Ne–Y pair (neutral atoms, isolated), lowest electronic state found, unrestricted calculation / scalar-relativistic Hartree-Fock (remark: unlike r2SCAN's) / net number of unpaired spins at a separation of 0.6 Å: 3 / net number of unpaired spins at a separation of 1 Å: 3
an isolated pair of neutral C and F atoms, lowest electronic state found, spin-unrestricted / scalar-relativistic CCSD(T) (remark: unlike r2SCAN's) / net number of unpaired spins at a separation of 0.05 Å: 1 / net number of unpaired spins at a separation of 0.15 Å: 1
Co–Au pair (neutral atoms, isolated), lowest electronic state found, unrestricted calculation / scalar-relativistic CCSD(T) (remark: unlike r2SCAN's) / net number of unpaired spins at a separation of 1 Å: 0.00
Ni–Re pair (neutral atoms, isolated), lowest electronic state found, unrestricted calculation / scalar-relativistic MP2 (remark: unlike r2SCAN's) / net number of unpaired spins at a separation of 1.4 Å: 3 / net number of unpaired spins at a separation of 1.5 Å: 3 / net number of unpaired spins at a separation of 1.6 Å: 3
an isolated pair of neutral Ti and Tl atoms, lowest electronic state found, spin-unrestricted / scalar-relativistic r2SCAN (remark: spin-contaminated, so the true ground state's may differ) / net number of unpaired spins at a separation of 1.8 Å: 3
Te–Pb pair (neutral atoms, isolated), lowest electronic state found, unrestricted calculation / scalar-relativistic r2SCAN (remark: spin-contaminated, so the true ground state's may differ) / net number of unpaired spins at a separation of 0.9 Å: 0.00
an isolated pair of neutral P and Cd atoms, lowest electronic state found, spin-unrestricted / scalar-relativistic Hartree-Fock (remark: unlike r2SCAN's) / net number of unpaired spins at a separation of 0.3 Å: 1 / net number of unpaired spins at a separation of 2 Å: 3
an isolated pair of neutral Ar and Mn atoms, lowest electronic state found, spin-unrestricted / scalar-relativistic CCSD(T) (remark: unlike r2SCAN's) / net number of unpaired spins at a separation of 1.5 Å: 5
Y–Cs pair (neutral atoms, isolated), lowest electronic state found, unrestricted calculation / scalar-relativistic r2SCAN / net number of unpaired spins at a separation of 0.9 Å: 0.00 / net number of unpaired spins at a separation of 1 Å: 2 / net number of unpaired spins at a separation of 1.1 Å: 2 / net number of unpaired spins at a separation of 1.2 Å: 0.00 / net number of unpaired spins at a separation of 1.3 Å: 2 / net number of unpaired spins at a separation of 1.4 Å: 4
Ag–In pair (neutral atoms, isolated), lowest electronic state found, unrestricted calculation / scalar-relativistic Hartree-Fock (remark: unlike r2SCAN's) / net number of unpaired spins at a separation of 0.45 Å: 2 / net number of unpaired spins at a separation of 0.6 Å: 2 / net number of unpaired spins at a separation of 1.6 Å: 2 / net number of unpaired spins at a separation of 1.8 Å: 2 / net number of unpaired spins at a separation of 2 Å: 2
an isolated pair of neutral N and Fe atoms, lowest electronic state found, spin-unrestricted / scalar-relativistic r2SCAN / net number of unpaired spins at a separation of 0.4 Å: 3 / net number of unpaired spins at a separation of 0.45 Å: 3 / net number of unpaired spins at a separation of 0.5 Å: 3 / net number of unpaired spins at a separation of 0.6 Å: 1 / net number of unpaired spins at a separation of 0.7 Å: 1 / net number of unpaired spins at a separation of 0.8 Å: 1
Ca–Sr pair (neutral atoms, isolated), lowest electronic state found, unrestricted calculation / scalar-relativistic Hartree-Fock (remark: unlike r2SCAN's) / net number of unpaired spins at a separation of 0.6 Å: 2 / net number of unpaired spins at a separation of 1.1 Å: 6 / net number of unpaired spins at a separation of 1.2 Å: 2 / net number of unpaired spins at a separation of 2.6 Å: 0.00 / net number of unpaired spins at a separation of 2.8 Å: 0.00
neutral Nb atom interacting with a second neutral Nb atom in vacuum, lowest electronic state found, unrestricted calculation / scalar-relativistic PBE0 (remark: unlike r2SCAN's) / net number of unpaired spins at a separation of 2 Å: 2
Se–Xe pair (neutral atoms, isolated), lowest electronic state found, unrestricted calculation / scalar-relativistic r2SCAN / net number of unpaired spins at a separation of 0.8 Å: 0.00 / net number of unpaired spins at a separation of 0.9 Å: 0.00 / net number of unpaired spins at a separation of 1 Å: 0.00 / net number of unpaired spins at a separation of 1.1 Å: 0.00 / net number of unpaired spins at a separation of 1.2 Å: 0.00 / net number of unpaired spins at a separation of 1.3 Å: 0.00
In–Sb pair (neutral atoms, isolated), lowest electronic state found, unrestricted calculation / scalar-relativistic r2SCAN / net number of unpaired spins at a separation of 2.6 Å: 2
an isolated pair of neutral B and Nb atoms, lowest electronic state found, spin-unrestricted / scalar-relativistic ωB97M-V (remark: unlike r2SCAN's) / net number of unpaired spins at a separation of 0.7 Å: 2 / net number of unpaired spins at a separation of 0.8 Å: 2 / net number of unpaired spins at a separation of 0.9 Å: 2 / net number of unpaired spins at a separation of 1.2 Å: 0.00 / net number of unpaired spins at a separation of 1.3 Å: 0.00 / net number of unpaired spins at a separation of 1.4 Å: 0.00